Computed values

NiSi (#62), one C atom captured by the Si monovacancy by RPBE on rescaled r2SCAN geometries (remark: not checked against measurements) → log₁₀ c_v for 50% C trapping at 100 °C (c_v in vacancies per host atom) -18.0, log₁₀ c_v for 50% C trapping at 400 °C (c_v in vacancies per host atom) -10.2, log₁₀ c_v for 50% C trapping at 800 °C (c_v in vacancies per host atom) -6.6
ZrSi2 (#63), one C atom captured by the Zr monovacancy by PBEsol on rescaled r2SCAN geometries (remark: not checked against measurements) → log₁₀ c_v for 50% C trapping at 100 °C (c_v in vacancies per host atom) -15.8, log₁₀ c_v for 50% C trapping at 400 °C (c_v in vacancies per host atom) -9.1, log₁₀ c_v for 50% C trapping at 800 °C (c_v in vacancies per host atom) -5.9